First-principles data

formula & symmetry & case & theory & remark & formation energy [eV] \\
\hline
AlSb & Cmc21 & neutral Sb interstitial, under +1.2% of biaxial strain in the (11-20) plane, 32-atom cell, Al-rich & PBEsol & doubtful: it includes the strain energy of another functional's geometry & 2.51 \\
ZnCd$_5$Se$_3$Te$_3$ & #8 & neutral cadmium monovacancy (VCd) (site 1 of 5), 36-atom simulation cell, with respect to the elemental phases & LDA & - & 2.54 \\
ordered Sn$_{0.125}$Ge$_{0.875}$ & #160 & neutral germanium monovacancy (VGe) (site 1 of 7), Sn-rich environment, 32 atoms per supercell & r2SCAN & - & 1.49 \\
ordered GaAs$_{0.5}$P$_{0.5}$ & #156 & neutral antisite gallium on the phosphorus sublattice (GaP) (site 2 of 3), 36-atom simulation cell, with respect to the elemental phases & revPBE & doubtful: it includes the strain energy of another functional's geometry & 2.53 \\
VW$_3$S$_8$ & #25 & neutral tungsten self-interstitial (W$_{\mathrm{i}}$), 24-atom simulation cell, with respect to the elemental phases & LDA & doubtful: it includes the strain energy of another functional's geometry & 1.22 \\
alpha-SnO & P4/nmm & neutral Sn vacancy, 32-atom cell, O-rich & rev-vdW-DF2 & - & -0.62 \\
cubic lithium sulfide & - & neutral sulfur monovacancy (VS), S-rich environment, 48 atoms per supercell & LDA & - & 4.89 \\
ε-molybdenum trioxide & - & neutral molybdenum monovacancy (VMo), O-rich environment, 32 atoms per supercell & r2SCAN & doubtful: it includes the strain energy of another functional's geometry & 3.19 \\
WC-type NbN & P-6m2 & neutral B interstitial, 36-atom cell, Nb-rich & PBE & - & 4.28 \\
InCu$_2$ScO$_4$ & #164 & neutral indium monovacancy (VIn), biaxially strained by -1% in the (0001) plane, supercell of 32 atoms, pure-element chemical potentials & r2SCAN & doubtful: it includes the strain energy of another functional's geometry & 6.37 \\
AgZn2InSe4 & P1 & neutral In vacancy, 32-atom cell, from the pure elements & PBE & - & 2.83 \\
aluminum arsenide & - & neutral interstitial lithium atom (Li$_{\mathrm{i}}$), Al-rich environment, 54 atoms per supercell & PBEsol & doubtful: it includes the strain energy of another functional's geometry & 0.11 \\
Ta$_2$TiN$_3$ & #139 & neutral nitrogen monovacancy (VN) (next to 5 Ta and 1 Ti), 30-atom simulation cell, with respect to the elemental phases & PET-OMat-S (machine-learned potential) & - & 1.19 \\
Sc$_3$Y$_2$N$_5$ & #12 & neutral nitrogen monovacancy (VN) (next to 3 Sc and 3 Y), 30-atom simulation cell, with respect to the elemental phases & SevenNet-0 (machine-learned potential) & - & 3.84 \\
nickel gallium sulfide & - & neutral sulfur monovacancy (VS) (4-fold site) in a sheet, 28-atom simulation cell, with respect to the elemental phases & PBE & - & 1.38 \\
ordered MoSe$_{1.5}$Te$_{0.5}$ & #156 & neutral tellurium monovacancy (VTe), 24-atom simulation cell, with respect to the elemental phases & PET-OMat-S+D3(BJ) (machine-learned potential) & - & 2.57 \\